Compound	Symmetry	Case	Theory	Remark	Result
AlPdCoSc	F-43m	-	DFT (PBEsol)	-	calculated band gap 0.00 eV
SnNb2MoS8	P3m1	neutral S vacancy (site 1 of 8), 36-atom cell	r2SCAN+rVV10	-	DOS spin polarization near E_F -23.15 %; largest local spin magnetic moment μ_spin 0.475 μ_B
NiPdPtMo	P4mm	(110) facet, 3.8-Å-thick slab	HISS+SOC	-	density of states within about 0.2 eV of the Fermi energy 0.615 states/eV per atom
NiCo4Fe3B4	Amm2	-	mBEEF	-	density of states within about 0.4 eV of the Fermi energy 0.559 states/eV per atom; DOS spin polarization near E_F -52.99 %; largest local spin magnetic moment μ_spin 2.518 μ_B
CuBaSi2P3	P21/m	point defect Pb_Si, 1 out of 8	r2SCAN+rVV10	-	energy of substitution 1.68 eV
NbZrHf2N4	I-4m2	neutral point defect N_i, periodic cell with 32 atoms	DFT (PBEsol)	-	density of states within about 0.4 eV of the Fermi energy 0.335 states/eV per atom
Ag2PtMg6	P-3m1	(10-10) facet, 8.1-Å-thick slab	hybrid DFT (HSE06)	doubtful: it includes the strain energy of another functional's geometry	surface energy 0.88 J/m^2
Pt5Ti5Ge3Si2	Imm2	-	DFT (r2SCAN)	-	cell length a 4.181 Å; cell length b 20.91 Å; c lattice constant 5.918 Å
Al3GaSb4	Pmm2	point defect Te_Sb (next to 3 Al and 1 Ga), 1 out of 16	DFT (PBEsol)	-	energy of substitution 0.46 eV
Al3Cu2Ba	P6/mmm	point defect Li_Cu, 1 out of 12	DFT (r2SCAN)	-	cell length a 5.652 Å; c lattice constant 4.196 Å; average bond length at the dopant site (6 nearest neighbors) 2.741 Å; relative change in volume per atom 0.907 %
SrSnF6	Fm-3m	(001) surface, 4.4 Å film	DFT-LDA	-	ionization potential 8.94 eV
In2Ag6Au3	-	film, in (001) orientation,, thickness ≈ 10 Å, indices referred to the ordered cell	DFT (r2SCAN)	doubtful	density of states within about 0.2 eV of the Fermi energy 0.291 states/eV per atom
BaCaPb	P4/nmm	(101) surface, 13.3 Å film	TASK	-	calculated band gap 0.31 eV
NiPd3Co2Fe6	P4mm	point defect Cu_Co (site 2 of 2), with 25% copper	DFT (r2SCAN)	-	density of states within about 0.4 eV of the Fermi energy 0.614 states/eV per atom; DOS spin polarization near E_F -56.67 %; net spin magnetization integrated over the cell 44.23 μ_B; largest local spin magnetic moment μ_spin 3.134 μ_B
Pb3NiY5	P63/mcm	neutral point defect v_Ni, periodic cell with 36 atoms	DFT (r2SCAN)	-	average outward displacement of the defect's nearest neighbors -0.022 Å; largest displacement of a host atom 0.089 Å
Co2CuTe4	I41/amd	neutral point defect Cu_i, 28-atom host supercell, chemical potentials taken from the elemental phases	DFT (r2SCAN)	-	E_form 0.88 eV